First-principles data

## 4H-SiC in P63mc, No. 186, Hf dopant on a C site (Hf_C), site 2b, first coordination shell 4 × Si, average site–Si distance 1.88 Å
r2SCAN with HSE06 band edges results
remark: such peaks were too low in GaN
emission peak if radiative (hole capture at charge +1): 1.70 eV

## h-BN, Mn dopant on a B site (Mn_B)
r2SCAN+rVV10 with HSE06 band edges results
remark: such peaks were too low in GaN; this method missed its lab check on levels
emission peak if radiative (electron capture at charge +1): 2.83 eV

## β-Ga2O3 in C2/m, Ni on Ga's site, on the 4i site with 6 O neighbours at a mean 2.00 Å
r2SCAN with HSE06 band edges results
remark: such peaks were too low in GaN; this method missed its lab check on levels
emission peak if radiative (hole capture at charge -1): 1.41 eV

## 2H-WS2 in P63/mmc, interstitial Co
r2SCAN+rVV10 with HSE06 band edges results
remark: a lower state may be missing; such peaks were too low in GaN
emission peak if radiative (hole capture at charge -1): 0.79 eV

## ordered Hf0.5Zr0.5O2 in P21, No. 4, W dopant on a Hf site (W_Hf), atomically ordered alloy
r2SCAN with HSE06 band edges results
remark: such peaks were too low in GaN
emission peak if radiative (hole capture at charge +1): 2.22 eV

## 2H-MoS2, Rh dopant on a Mo site (Rh_Mo)
r2SCAN+rVV10 with HSE06 band edges results
remark: such peaks were too low in GaN
emission peak if radiative (hole capture at charge -1): 0.65 eV

## HfO2 in Pca21, Bi on Hf's site
r2SCAN with HSE06 band edges results
remark: such peaks were too low in GaN; this method missed its lab check on levels
emission peak if radiative (electron capture at charge +1): 3.12 eV

## ZrO2 (zirconium oxide) in Pca21, No. 29, interstitial Cl atom (Cl_i)
r2SCAN with HSE06 band edges results
remark: a lower state may be missing; the guest may have taken a host atom's site; such peaks were too low in GaN
emission peak if radiative (electron capture at charge 0): 2.27 eV